Calculated properties

Task: estimate the r2SCAN + SOC result for n-type carriers in bradleyite (Na3Mg(CO3)(PO4)).
Answer: Seebeck coefficient at 900 K (doping 1e+18 per cm³) -572 μV/K, Seebeck coefficient at 900 K (doping 1e+19 per cm³) -375 μV/K, Seebeck coefficient at 900 K (doping 1e+20 per cm³) -187 μV/K and Seebeck coefficient at 900 K (doping 1e+21 per cm³) -49 μV/K